Computed values

| Crystal | System | Theory | Remark | Al Bader charge [e] | Total ligand charge by Bader partitioning [e] | Outward relaxation of the Al atom [angstrom] | Minimum Al-surface bond length [angstrom] | Number of remaining Al–surface bonds |
|---|---|---|---|---|---|---|---|---|
| α-AlF3(11-20) | top Al atom (originally bonded to 5 F) carrying 2 hfac (the surface has 2 F fewer), simulation cell with a 1.39 nm² cross-section parallel to the surface | r2SCAN+rVV10 | a state may be metastable | 2.66 | -1.75 | 0.16 | 1.82 | 4 |
| fluorinated (0001)-oriented alpha-phase Al2O3, fluorine areal density 15.3×10¹⁴ cm⁻² | top Al atom (originally bonded to 3 O and 3 F) carrying 1 TMEDA (TMEDA = tetramethylethylenediamine), simulation cell with a 1.37 nm² cross-section parallel to the surface | r2SCAN+rVV10 | a state may be metastable | 2.60 | 0.13 | 1.81 | 1.71 | 3 |